Simulation summary

polar Pca2₁ Hf₀.₅Zr₀.₅O₂ containing Mg on 3.12% of cation sites together with compensating O-site vacancies on 1.56% of O sites, (001) film, ε_xx = ε_yy = +1%, single SQS cell (Zr₁₆Hf₁₅MgO₆₃) / r²SCAN+rVV10 (remark: not checked against measurements) / mean static permittivity (at fixed strain) 23.8 / static permittivity normal to the film (at fixed strain) 25.2 / mean optical permittivity 4.82 / static permittivity along the long axis a (at fixed strain) 20.4 / static permittivity along b (at fixed strain) 25.8 / static permittivity along the polar axis c (at fixed strain) 25.2
CH4 adsorbed on bare W(110), coverage 0.88 per nm², intact / RPA@PBEsol//r²SCAN+rVV10 (remark: not checked against measurements) / adsorption energy (negative if bound) -0.04 eV
Si0.5Ge0.5(100), with OH on each dimer's Si and H on its Ge, on alternate sides of the row, band of the Ge-H stretch of GeH bonded to three Si (one mode per cell), 1.2 nm² per periodic cell / rev-vdW-DF2 (remark: one random arrangement of the alloy) / harmonic wavenumber 1955 cm-1
monoclinic InAl₇N₈ (Cm), Ti interstitial (Tiᵢ), ordered structure, atoms exchanged with the bulk elements / HSE06 hybrid DFT (remark: a lower state may be missing; a hybrid suits this metal reservoir poorly; not checked against measurements) / formation energy with Fermi level in mid gap 3.25 eV / most stable charge with Fermi level in mid gap 2 e / formation energy with Fermi level at valence band top (charge +4) -4.25 eV / formation energy with Fermi level at valence band top (charge +3) -3.50 eV / formation energy with Fermi level at valence band top (charge +2) -1.30 eV / formation energy with Fermi level at valence band top (charge +1) 2.46 eV